Simulation summary

* CuBa5C2O2 in Pm: r²SCAN (remark: the magnetic order is undecided) largest atomic moment 0.05 μB, magnetisation 0.01 T, size of the spin polarisation at Fermi level 17 %
* MoMnN in Pmn21, double counting: following, bands: r2scan, kelvin: 600: r²SCAN+DMFT at 600 K magnetic ions' share of the states at the poorer edge of the gap by DMFT, taken as 0 if there is no gap or a wide band sets it 0.00 %
* SrN in C2/m: r²SCAN shear modulus 28 GPa, Young's modulus 70 GPa
* AlPtHfLi in F-43m: r²SCAN magnetic moment 0.00 μB/atom
* InBe2Si2N5 in Pna21: r²SCAN density 4.51 g/cm³, energy above competing phases 76 meV/atom, cohesive energy 5.39 eV/atom
* Zr3CoZn in Pnn2: r²SCAN density 7.10 g/cm³, energy above competing phases 112 meV/atom, cohesive energy 4.80 eV/atom, states at Fermi level 0.85 per eV per atom
* Al12ScNi7Be2Na2O36 in Pm, elements: Al and Ni: r²SCAN energy of the cheapest swap of Al and Ni -0.24 eV
* Zr2Mn3Au in P63/mmc, double counting: fixed, bands: r2scan, kelvin: 600: r²SCAN+DMFT at 600 K with a fixed double counting magnetic ions' share of the states at the poorer edge of the gap by DMFT, taken as 0 if there is no gap or a wide band sets it 0.00 %
* Al2CrO5 in Cmcm: HSE volume 9.8 Å³/atom
* CoTaSi2 in Cmcm: r²SCAN (remark: the magnetic order is undecided) largest atomic moment 0.44 μB, magnetisation 0.04 T, size of the spin polarisation at Fermi level 26 %, lead of parallel spins over the best other order 2 meV per magnetic atom
* AlLiGeSe4 in I-4: HSEsol calculated least direct gap 3.18 eV, calculated band gap with spin-orbit coupling 2.69 eV, density 4.06 g/cm³, energy above competing phases 14 meV/atom
* VAlBO4 in Pnma, double counting: following, bands: pbesol, kelvin: 600: PBEsol+DMFT at 600 K magnetic ions' share of the states at the poorer edge of the gap by DMFT, taken as 0 if there is no gap or a wide band sets it 87 %
* V7Mn8Si in Pm-3m: r²SCAN bulk modulus 99 GPa
* MnF4 in Cmce: r²SCAN+U mass that the first step gives off as F2 14.5 %
* Na4SiTe4 in P-43m, (310) surface: r²SCAN surface energy 0.13 J/m2
* Ga9W in C2/m: r²SCAN volume 19.3 Å³/atom